Calculated properties

Task: estimate the DFT (PBEsol) result for a (10-10)-oriented surface of LaCu3Ge2 in P63/mmc (film 7.1 angstroms in thickness).
Answer: electronic density of states near the Fermi level (within about 0.2 eV) 0.601 states/eV per atom

Task: estimate the hybrid DFT (HSE06) result for a slab cut parallel to the (101) plane of NbPd (t_film ≈ 9 Å, surface ∥ parent {111}_cubic, outermost Nb → Ta).
Answer: electronic density of states near the Fermi level (within about 0.2 eV) 0.600 states/eV per atom

Task: estimate the DFT (PBEsol) result for a (100)-oriented surface of CeRh2B2C in I4/mmm (film 7.6 angstroms in thickness) (remark: doubtful: the average over energy may be far from the value at the Fermi level itself, and can even change the other way).
Answer: electronic density of states near the Fermi level (within about 0.2 eV) 1.677 states/eV per atom

Q: What does hybrid DFT (HSE06) give for a (010)-oriented surface of Sc3Hf2NbN6 in C2/m (film 14.1 angstroms in thickness)?
A: The electronic density of states near the Fermi level (within about 0.2 eV) is 0.354 states/eV per atom.

Q: What does DFT (r2SCAN) give for the (010) surface of ScPdAu4 in C2/m (4.3 Å film)?
A: The electronic density of states near the Fermi level (within about 0.2 eV) is 0.622 states/eV per atom.

Task: estimate the vdW-DF2 result for a (001)-oriented surface of Mg2PdSn2 in I41/amd (film 4.9 angstroms in thickness) (remark: doubtful).
Answer: electronic density of states near the Fermi level (within about 0.2 eV) 0.658 states/eV per atom

Task: estimate the hybrid DFT (HSE06) result for a (010)-oriented surface of La3Pd2Sn4 in C2/m (film 4.7 angstroms in thickness).
Answer: electronic density of states near the Fermi level (within about 0.2 eV) 0.447 states/eV per atom

Task: estimate the HISS result for a (001)-oriented surface of SrIr4Ga2Ge4 in I-42m (film 13.4 angstroms in thickness).
Answer: electronic density of states near the Fermi level (within about 0.2 eV) 0.266 states/eV per atom

Task: estimate the DFT (PBEsol) result for YbTl3 in Pm-3m (remark: doubtful: two programs disagree under PBEsol).
Answer: electronic density of states near the Fermi level (within about 0.2 eV) 0.519 states/eV per atom and mean Fermi speed 9.498 10⁵ m/s

Q: What does HSE12s give for the (110) surface of TaPt in P4/nmm (14.2 Å film) (remark: doubtful)?
A: The electronic density of states near the Fermi level (within about 0.2 eV) is 0.538 states/eV per atom.

Q: What does HISS give for a (100)-oriented surface of V4N3 in I4/mmm (film 6.1 angstroms in thickness)?
A: The electronic density of states near the Fermi level (within about 0.2 eV) is 0.453 states/eV per atom.

Task: estimate the DFT (PBEsol) result for Au3Cu in Pm-3m (remark: doubtful).
Answer: electronic density of states near the Fermi level (within about 0.2 eV) 0.250 states/eV per atom

Q: What does r2SCAN+SOC give for a (010)-oriented surface of VMoAs4 in Cm (film 8.2 angstroms in thickness)?
A: The electronic density of states near the Fermi level (within about 0.2 eV) is 0.349 states/eV per atom.

Q: What does vdW-DF3-opt1 give for RhNi2Te6 in P-31m?
A: The electronic density of states near the Fermi level (within about 0.2 eV) is 0.459 states/eV per atom.

Task: estimate the DFT (r2SCAN) result for a (100)-oriented surface of Ti8Zn in I4/mmm (film 8.6 angstroms in thickness).
Answer: electronic density of states near the Fermi level (within about 0.2 eV) 1.335 states/eV per atom

Task: estimate the hybrid DFT (HSE06) result for a (010)-oriented surface of Y2Rh2Zn in Immm (film 8.7 angstroms in thickness).
Answer: electronic density of states near the Fermi level (within about 0.2 eV) 0.352 states/eV per atom

Task: estimate the DFT (PBEsol) result for a (001)-oriented surface of CrRh2 in Cmcm (film 10.5 angstroms in thickness).
Answer: electronic density of states near the Fermi level (within about 0.2 eV) 1.216 states/eV per atom

Q: What does hybrid DFT (HSE06) give for a (001)-oriented surface of TiCoNi2Si2 in P21/m (film 13.9 angstroms in thickness)?
A: The electronic density of states near the Fermi level (within about 0.2 eV) is 0.414 states/eV per atom.

Q: What does MS-B86bl give for a (100)-oriented surface of W4Mo in I4/m (film 10.6 angstroms in thickness)?
A: The electronic density of states near the Fermi level (within about 0.2 eV) is 0.705 states/eV per atom.

Task: estimate the hybrid DFT (HSE06) result for a (11-20) film of ScVB4 (about 8 Å thick).
Answer: electronic density of states near the Fermi level (within about 0.2 eV) 0.252 states/eV per atom

Task: estimate the WC result for a (001)-oriented surface of Rh4InSn6 in I-42m (film 4.8 angstroms in thickness).
Answer: electronic density of states near the Fermi level (within about 0.2 eV) 0.518 states/eV per atom

Task: estimate the DFT (PBEsol) result for NbPtS2Se2 in Pm.
Answer: electronic density of states near the Fermi level (within about 0.2 eV) 0.518 states/eV per atom

Task: estimate the r2SCAN+D3(BJ)-ATM+SOC result for a (100)-oriented surface of BaGaSbF in P4/nmm (film 4.8 angstroms in thickness) (remark: doubtful).
Answer: electronic density of states near the Fermi level (within about 0.2 eV) 0.577 states/eV per atom

Q: What does DFT (r2SCAN) give for Sc5PtAu4 in P4/mmm?
A: The electronic density of states near the Fermi level (within about 0.2 eV) is 0.601 states/eV per atom.